Computed values

compound & symmetry & system & method & remark & maximum zone-center phonon frequency (no LO-TO splitting) [1/cm] \\
\hline
Al$_2$As$_2$GaP & #44 & ε$_{biax}$ = -2% in the (100) plane & GGA-PBEsol & without LO-TO splitting & 445 \\
Ca3Ga4Pb2 & C2/m & - & PET-OMat-S (machine-learned potential) & without LO-TO splitting & 195 \\